Computed values

* Al(C2H5)2(CH3)* dissociation to Al(C2H5)2* + CH3* on Al3Ta(110)-Al: RPBE//rev-vdW-DF2 (remark: this method puts whole depositions too far uphill) reaction energy at infinite separation of the adsorbed species -0.09 eV
* cyclo[CCHCHCHCHCH]* → cyclo[CCCHCHCHCH]* + H* on Si-terminated C54-TiSi2(111): rev-vdW-DF2 (remark: not checked against measurements) reaction energy at infinite separation of the adsorbed species -0.10 eV
* MoCl dissociation step (MoCl(a) → Mo(a) + Cl(a)) on Mo(110) with an existing silicon adlayer of 14.3 atoms/nm², 1.12 nm² cell: r²SCAN+rVV10//rev-vdW-DF2 (remark: this method puts whole depositions too far uphill; the surface itself rearranges) reaction energy at infinite separation of the adsorbed species 0.09 eV
* the reaction Ru(Me-amd)2(CO)* → Ru(Me-amd)2* + CO* on Ru/Si-terminated CsCl-type RuSi(110), Me-amd: N,N'-dimethylacetamidinate: r²SCAN+rVV10//rev-vdW-DF2 (remark: this method puts whole depositions too far uphill) reaction energy at infinite separation of the adsorbed species -0.28 eV
* amorphous Al2O3 with 7.2 OH per nm², reaction Hacac → acac* + H* (by O-H scission; Hacac = acetylacetone (enol)), 1.11 nm² cell: r²SCAN+rVV10 (remark: not checked against measurements; one patch of a glass that a learned potential made; the slab has a lower form) reaction energy to the adsorbed products relative to the separated reactants (annealed surface) -1.11 eV
* *SiHN(C(CH3)(NCH(CH3)2))(CH(CH3)2) → *SiN(C(CH3)(NCH(CH3)2))(CH(CH3)2) + *H step on copper (111): r²SCAN+rVV10//rev-vdW-DF2 (remark: not checked against measurements) reaction energy at infinite separation of the adsorbed species -0.23 eV
* bare W(110), reaction Hf(NEtMe)4 → C12H31HfN4* + H* (by C-H scission; Hf(NEtMe)4 = tetrakis(ethylmethylamido)hafnium) at a full inhibitor layer of acetic acid (bound by AcOH → C2H3O2* + ½ H2; 7.4 per nm²), less one molecule per cell,, 1.48 nm² cell: optB88-vdW//r²SCAN+rVV10 (remark: not checked against measurements) ΔEr for forming the adsorbed products from the non-interacting reactants 0.92 eV
* Si(100)-(2×1), with one H on each dimer atom, reaction Si-H* + HfCpCl3 → Si-Cl* + HfH(C5H5)Cl2 (HfCpCl3 = trichloro(cyclopentadienyl)hafnium), 1.18 nm² cell: optB88-vdW//r²SCAN+rVV10 (remark: not checked against measurements) ΔEr for forming the adsorbed products from the non-interacting reactants 0.31 eV, reaction energy from the separated reactants to the separated products 0.99 eV, desorption energy of the gaseous by-product 0.68 eV
* reaction Ni(iPr-dad)2* → Ni(CH3CH(CH3)NCHCHNC(CH3)CH3)(iPr-dad)* + H* on Ni/Si-terminated NiSi(111) precovered with 13.0 Si per nm², 1.54 nm² cell, iPr-dad: 1,4-diisopropyl-1,4-diazabutadiene: RPBE//rev-vdW-DF2 (remark: this method puts whole depositions too far uphill; the surface itself rearranges; the search may have missed a lower arrangement of the layer) reaction energy at infinite separation of the adsorbed species -0.72 eV
* model native oxide of Mo: a-MoO3, 4.1 OH nm⁻², reaction O-H* + Hf(OtBu)4 → O-Hf(OtBu)3* + tBuOH (Hf(OtBu)4 = tetrakis(tert-butoxo)hafnium), 1.46 nm² cell: r²SCAN+rVV10 (remark: not checked against measurements; a structure isn't fully relaxed; one patch of a glass that a learned potential made) reaction energy from the separated reactants to the separated products -1.26 eV
* the reaction CCCCC* → CCC* + C2* on Ru(10-15): rev-vdW-DF2 (remark: not checked against measurements) reaction energy at infinite separation of the adsorbed species -0.83 eV
* amorphous SiO2 with a surface F density of 4.1 nm⁻², reaction F* + RuO4 → RuO4F* (bound by one of its O in the place of that F), 1.45 nm² cell: optB88-vdW//r²SCAN+rVV10 (remark: not checked against measurements; one patch of a glass that a learned potential made; the product is barely a minimum; the slab has a lower form) ΔEr for forming the adsorbed products from the non-interacting reactants 0.92 eV
* the reaction CHCC* → CH* + C2* on Al/Ir-terminated IrAl(110): rev-vdW-DF2 (remark: not checked against measurements) reaction energy at infinite separation of the adsorbed species -0.23 eV
* H loss from cyclic CH2CH2CH2CH2CHCH* to cyclic CH2CH2CH2CHCHCH* and adsorbed H on Al-terminated Al3Ti(110): r²SCAN+rVV10//rev-vdW-DF2 (remark: not checked against measurements) reaction energy at infinite separation of the adsorbed species 0.18 eV
* TiN(111) + 1 ML O (next-layer N sites) + 1/3 ML H (on O), reaction O-H* + Mo(MeCp)(CO)2(NO) → O-Mo(CO)2(NO)* + MeCpH (Mo(MeCp)(CO)2(NO) = dicarbonyl(methylcyclopentadienyl)(nitrosyl)molybdenum), 0.93 nm² cell: optB88-vdW//r²SCAN+rVV10 (remark: not checked against measurements; the gaseous product is hardly bound there) ΔEr for forming the adsorbed products from the non-interacting reactants -0.32 eV
* Ir–CH2CHCH2 bond cleavage in adsorbed Ir(CH2CHCH2), giving Ir* + CH2CHCH2*, on Ir(111): optB88-vdW//rev-vdW-DF2 (remark: this method puts whole depositions too far uphill) reaction energy at infinite separation of the adsorbed species 0.57 eV
* clean Rh(111), reaction C5H5* → C5H4* + H* (ligand's decomposition on a metal; following CpH → C5H5* + H), 0.99 nm² cell: RPBE//r²SCAN+rVV10 (remark: not checked against measurements; its electronic state is in doubt; r2SCAN+rVV10's magnetism here may be an artefact) reaction energy (ΔE_rxn) 0.74 eV
* clean Co(0001), reaction CoCp2 → C10H9Co* + H* (by C-H scission; CoCp2 = bis(cyclopentadienyl)cobalt) at a full inhibitor layer of acetylacetone (enol) (bound by Hacac → C5H7O2* + ½ H2; 2.7 per nm²), 1.47 nm² cell: rev-vdW-DF2//r²SCAN+rVV10 (remark: not checked against measurements; its electronic state is in doubt; the inhibitors move aside, over an unknown barrier) ΔEr for forming the adsorbed products from the non-interacting reactants 0.37 eV
* SiBr3N(CH3)2* dissociation to N(CH3)2* + SiBr3* on TaSi2(10-12)-Si: r²SCAN+rVV10//rev-vdW-DF2 (remark: not checked against measurements) reaction energy at infinite separation of the adsorbed species -1.05 eV
* dissociation of adsorbed CH2CHCH into adsorbed CHCHCH and an adsorbed H atom on Si-terminated PtSi(011) (axes b < a < c): r²SCAN+rVV10//rev-vdW-DF2 (remark: not checked against measurements) reaction energy at infinite separation of the adsorbed species 0.21 eV
* surface decomposition of SiBr2CH3* to SiBrCH3* + Br* on the Si termination of NbSi2(10-12): optB88-vdW//rev-vdW-DF2 (remark: not checked against measurements) reaction energy at infinite separation of the adsorbed species -0.39 eV
* reaction RhCl(PF3)2* + Si* → Rh(PF3)2* + SiCl* on Si-terminated MnP-type RhSi(011) (axes b < a < c): RPBE//rev-vdW-DF2 (remark: this method puts whole depositions too far uphill) reaction energy at infinite separation of the adsorbed species -0.13 eV
* amorphous SiO2 containing one OH for every six silicon atoms (simulated as Si36O75H6), reaction Si-O + HF → Si-F + H-O of one molecule with one Si-O bond, at one 1.62 Å bond picked for a low product, with the attacked Si bonded to 4 O, and the leaving O to 2 Si at an angle of 138° to the bond: rev-vdW-DF2 on r²SCAN+rVV10 geometries (remark: the same calculation in r2SCAN+rVV10 missed its lab check on reaction energies; the glass is a bond-switching model) ΔE_rxn (vs. free molecule + empty glass, negative = favourable) -0.81 eV
* Cu2O(100) with 5.6 bridging OH per nm² (a model of copper's native oxide), carrying the product of O-H* + RuO4 → O-RuO3(OH)*, reaction RuO3(OH)* + H2 → RuHO3* + H2O, 1.43 nm² cell: r²SCAN+rVV10 (remark: not checked against measurements; its electronic state is in doubt; the precursor's own reaction is doubtful) ΔEr for forming the adsorbed products from the non-interacting reactants -0.70 eV, desorption energy of the gaseous by-product 0.58 eV
* dissociation step Mo(NH3)(CO)2(ad) → Mo(NH3)(CO)(ad) + CO(ad) on β-Mo2N(001) with mixed Mo/N termination: r²SCAN+rVV10//rev-vdW-DF2 (remark: this method puts whole depositions too far uphill; the surface itself rearranges) reaction energy at infinite separation of the adsorbed species 0.88 eV
* dissociation of adsorbed AlH(CH3)2F into adsorbed AlH(CH3)2 and an adsorbed F atom on Al-terminated γ-TiAl(110): RPBE//rev-vdW-DF2 (remark: this method puts whole depositions too far uphill) reaction energy at infinite separation of the adsorbed species 0.62 eV
* conversion of cyclo[C(CH)CCHCHCH]* to cyclo[C(CH)CCCHCH]* + H* over IrSi(011) (Si-terminated, axes chosen so that b < a < c): RPBE//rev-vdW-DF2 (remark: not checked against measurements) reaction energy at infinite separation of the adsorbed species 0.32 eV
* breakdown of SiH3CH3 already adsorbed on Si/Ti-terminated Ti5Si3(0001) into CH3* and SiH3*: r²SCAN+rVV10//rev-vdW-DF2 (remark: not checked against measurements; run without spin, with rev-vdW-DF2's change with spin added; the program warned about an electronic state) reaction energy at infinite separation of the adsorbed species -0.60 eV
* cyclo[CH2CH2CH2CHCH]* → cyclo[CH2CH2CHCHCH]* + H* on Al/Sc-terminated Al3Sc(111): RPBE//rev-vdW-DF2 (remark: not checked against measurements) reaction energy at infinite separation of the adsorbed species 0.17 eV
* amorphous Si3N4 surface with 4.3 NH2 nm⁻² and 4.3 NH nm⁻², reaction Mo(CO)6 → Mo(CO)5* + CO at a full inhibitor layer of acetylacetone (enol) (bound by Hacac + NH2* → C5H7O2* + NH3; 3.4 per nm²), less one molecule per cell,, 1.16 nm² cell: HSE06-D3(BJ)//r²SCAN+rVV10 (remark: not checked against measurements; its edge-sharing tetrahedra may be unusually reactive; one patch of a glass that a learned potential made; the slab has a lower form) ΔEr for forming the adsorbed products from the non-interacting reactants 1.03 eV, reaction energy from the separated reactants to the separated products 1.16 eV
* reaction AlH(Me-amd)* → Al(Me-amd)* + H* on Al-terminated θ-CuAl2(001), Me-amd: N,N'-dimethylacetamidinate: RPBE//rev-vdW-DF2 (remark: this method puts whole depositions too far uphill) reaction energy at infinite separation of the adsorbed species 0.36 eV
* nickel–ligand bond scission Ni(CH3N(CH3)CH2CHN(CH3)CH3)* → Ni* + CH3N(CH3)CH2CHN(CH3)CH3* on Al/Ni-terminated NiAl(110): r²SCAN+rVV10//rev-vdW-DF2 (remark: this method puts whole depositions too far uphill) reaction energy at infinite separation of the adsorbed species 0.54 eV